DFT results

Within PBEsol+DMFT, SrMn₃O₄ [P4/mmm, No. 123] is found to have a highest long-lived on-site d-electron moment in the paramagnetic (PM) phase of 4.749 μ_B and a maximum instantaneous local moment of a d shell of 4.774 μ_B.
CoCu2Ni2 [I4mm] was studied in DFT-PBEsol, where its mass density equals 9.393 g/cm^3, its average nearest-neighbor distance equals 2.443 Å, its a-axis length equals 2.466 Å, its c lattice constant equals 17.64 Å and its mean Cu-site bond distance (CN = 12) equals 2.488 Å.
Within PET-OMat-S (machine-learned potential), Pt3Mn4 [R3] (remark: not the ground state) is found to have an E_form of -0.2 eV per atom.
ordered Sr₀.₅Ca₀.₅Te₂ [P4/nbm, No. 125] (under uniaxial strain of +1.6% in the [110] direction) was studied in vdW-DF3-opt1, where its energy difference ΔE with respect to the unstrained lattice equals 2.303 meV/atom and its σ_uniaxial (tensile > 0) equals 1.427 GPa.